Crystal; Symmetry; Theory; Result
tetragonal CdHgGeS4; I-4; HSE; theoretical minimum vertical gap between the valence and conduction bands 2.33 eV
tetragonal Th5GeS4(110) surface; I4/mmm; GGA-PBE; vacuum work function 2.66 eV
H/Br co-terminated diamond (111) (66.7% H, 33.3% Br, ε = −2%); -; GGA-PBEsol; surface grafting energy 0.266 eV per site
L12 Ir3Ti; Pm-3m; r²SCAN; "density ρ 18.16 g/cm³; energy relative to competing phases -109 meV per atom; cohesive energy 7.30 eV atom⁻¹; electronic DOS g(EF) 0.67 per eV per atom"